gas-phase reaction [Mg(OMe)2]2 → 2 Mg(OMe)2 / r2SCAN-D4//PBE0-D3(BJ) (remark: not checked against measurements) / dissociation enthalpy at 298 K: 279.6 kJ/mol
an O vacancy in amorphous InGaZnO4 of low density (5.24 g/cm³) / DD-PBE0 (remark: a learned potential made the glass; not checked against measurements) / standard deviation over sites of the lowest single-hop vacancy migration barrier, charge +2: 0.30 eV
perovskite cell of 4 SrTiO$_{3}$ units with 3 of its strontium atoms replaced by barium, lowest arrangement found, (001) film at +3% biaxial strain, space group Pmm2 / r2SCAN+rVV10 (remark: not checked against measurements; for one orientation of the dopants) / maximum deviation of oxygen from its ideal crystallographic position: 0.08 angstrom
abstraction reaction GeH$_{4}$ + OH → GeH$_{3}$ + H$_{2}$O in the gas phase / collision theory for hard spheres 5 Å across (remark: not checked against measurements; no saddle was found, and the real rate may be far lower) / log10 k$_{∞}$ at 100 °C (upper limit, k$_{∞}$ in cm³ molecule⁻¹ s⁻¹): -9.2 / log10 k$_{∞}$ at 200 °C (upper limit, k$_{∞}$ in cm³ molecule⁻¹ s⁻¹): -9.2 / log10 k$_{∞}$ at 300 °C (upper limit, k$_{∞}$ in cm³ molecule⁻¹ s⁻¹): -9.1 / log10 k$_{∞}$ at 400 °C (upper limit, k$_{∞}$ in cm³ molecule⁻¹ s⁻¹): -9.1
gaseous Ta(NtBu)H, name: (tert-butylimido)hydridotantalum / binary-encounter-Bethe (BEB) theory on Hartree-Fock orbitals with an ωB97M-V threshold (remark: not checked against measurements; Hartree-Fock's electronic state may differ from DFT's; a ground state's spin is unsure; spin-contaminated; lacks the spin-orbit correction) / maximum total electron ionization cross section σ$_{max}$: 19.1 Å² / electron energy at the ionization cross section maximum: 68 eV
pristine copper (111) substrate, surface Cu atom (bonded to 9 Cu, and to C of the adsorbate; 0.2 Å above the adsorbate-free surface's top heavy atom; one of 2 alike) beside intact adsorbed MgCp2, adsorbed at a surface density of 1.14 × 10¹⁴ per cm² / r2SCAN+rVV10 (remark: partly dissociated, with a bond stretched by over 18%; at best metastable, as a reacted form is lower) / length of the shortest copper–copper bond: 2.52 angstrom / longest Cu–Cu bond length: 2.62 angstrom / substrate–adsorbate bond distance d(Cu–C): 2.28 angstrom
Cu$_{2}$O(100) model of the Cu native oxide, with 5.6 bridging OH sites per nm², reaction BuPO3H2 → O2P(OH)Bu* + H* (by O-H scission; BuPO3H2 = butylphosphonic acid), at a gas pressure of 10 Pa, in a 1.43 nm² simulation cell / transition-state theory on HSE06-D3(BJ)//r2SCAN+rVV10 (remark: r2SCAN+rVV10 missed its lab check on sticking probabilities; a lower path may exist; with estimated vibrations) / log10(k/s⁻¹) from the adsorbed state at 250 °C: 6.8
amorphous SiOₓ with x = 1.5 (modelled as Si44O66), reaction Si-O + HF → Si-F + H-O of one molecule with one Si-O bond, mean over 3 typical bonds / r2SCAN on r2SCAN+rVV10 geometries (remark: barely checked against measurements; the glass is a bond-switching model; probably about 0.2 eV too low, to judge by coupled cluster on molecules) / TS energy (relative to the isolated molecule and bare glass): 1.16 eV / barrier height from the molecule's lowest-energy configuration adjacent to the bond: 1.52 eV
ZnTe (space group F-43m), interstitial Co / DD-RSH-CAM (remark: a lower state may be missing; spin-orbit coupling matters here, and is left out; less sure for a partly filled d or f shell; a charge may not be stable; this method missed its lab check) / charge-state transition level (+/0) referenced to the VBM: 2.60 eV / charge-state transition level (+/0) under the CBM: 0.21 eV / charge-state transition level (0/-) referenced to the VBM: 2.67 eV / charge-state transition level (0/-) under the CBM: 0.13 eV
antipolar orthorhombic HfO$_{2}$ (space group Pbca) in which scandium substitutes for 3.12% of the cations and fluorine for 1.56% of the anions, zero external stress, random alloy modelled by one Hf$_{31}$ScO$_{63}$F SQS / LDA (remark: not checked against measurements) / energy difference from the polar Pca2_1 phase, E − E(Pca2_1): -17.5 meV per formula unit
aqueous cleavage of the In-O bond of In(OH)2(H2O)-OGa(OH)2(H2O) (a cluster model of an oxide of In, Ga, Zn or Sn, such as IGZO or ITO) by HF2⁻, microsolvated by 3 extra waters, 1 mol/L etchant, metal binds the entering ligand first / ωB97M-V/SMD//B3LYP-D4 (remark: this method missed its lab check; includes the metal's uptake of water; the metal may hold too few waters; forms with a further bridge, which can be much lower, were left out) / Gibbs energy ΔG of the post-reactive complex relative to the reactants at infinite separation (25 °C): -43.1 kJ/mol
(Gd,Si):Hf$_{0.5}$Zr$_{0.5}$O$_{2}$, tetragonal P42/nmc, 6.25% Gd plus 3.12% Si cation-site substitution with compensating vacancies on 1.56% of O sites, zero external stress, random alloy modelled by one Zr$_{15}$Hf$_{14}$Gd$_{2}$SiO$_{63}$ SQS / PBEsol (remark: not checked against measurements) / pseudocubic short-axis length: 5.079 angstrom / middle pseudocubic lattice parameter: 5.079 angstrom / longest pseudocubic lattice parameter: 5.149 angstrom
ordered Hf$_{0.5}$Zr$_{0.5}$O$_{2}$ (space group No. 7), C-Mg pair (CO–MgHf), polar orthorhombic phase, Hf and Zr in alternate (001) planes, charge +2, at a 3-fold site of O, C1 symmetry, local vibrational mode: the 2nd highest of 3, mainly a stretch of O-C / r²SCAN / kinetic energy distribution (KED) fraction for the C atom in the defect: 0.65 / squared amplitude of the normalised mass-weighted eigenvector on one O atom at a distance of 1.32 Å from the defect C: 0.29 / squared amplitude of the normalised mass-weighted eigenvector on one O atom at a distance of 1.30 Å from the defect C: 0.04
amorphous phase of In-Ga-Zn-O with 3:1:2 cation stoichiometry, In atom (bonded to 5 O; to 6 O without the defect; 3.68 Å from the defect) at interstitial H (charge -1; as a hydroxyl; nearest metals Zn at 2.3 Å, Zn at 2.5 Å, In at 2.6 Å, In at 2.6 Å and In at 2.9 Å) / r²SCAN (remark: such values missed their lab check, which had only other elements; a learned potential made the glass; it may ionize in a larger cell; metals trap two of the electrons, and in HSE06 such forms are almost never as stable as charge +1) / C_Q(¹¹⁵In): 193 MHz / η$_{Q}$: 0.26
dissociative attachment of a free electron to MnCl(CO)3 (gas phase, products Mn(CO)3⁻ and Cl) / PBE0-D3(BJ)//ωB97X-D3(BJ) (remark: not checked against measurements; the double hybrid and the other functionals disagree; a ground state's spin is unsure) / reaction threshold energy from thermochemistry at 0 K: 2.57 eV
nitrogen vacancy near the Al$_{2}$O$_{3}$/GaN(0001) interface, 0.9 Å into the GaN from interface 2, the N face, (000-1), of GaN against Al2O3, total charge +2, reaction: H in the N vacancy → the vacancy + H on a nearby anion / r2SCAN + transition-state theory with a kT/h prefactor (remark: one path at one site in one model; not checked against measurements) / order of magnitude, log10(k/s⁻¹), of the forward rate with zero-point vibrational energy correction at 125 °C: -12.2 / order of magnitude, log10(k/s⁻¹), of the forward rate with zero-point vibrational energy correction at 400 °C: -1.7